- (Ca, Si)-codoped w-GaN with Ca on 16.7% and Si on 16.7% of cation sites, (0001) film at 0% biaxial strain, one quasi-random Ga32Ca8Si8N48 cell, uniform polarization reversal through the layered hexagonal structure: r²SCAN+rVV10 (remark: this method missed its lab check; real films switch at far lower fields) Ec (intrinsic, max. path slope, forward) 44.1 MV/cm, intrinsic coercive field from the maximum slope of the switching path, backward 47.1 MV/cm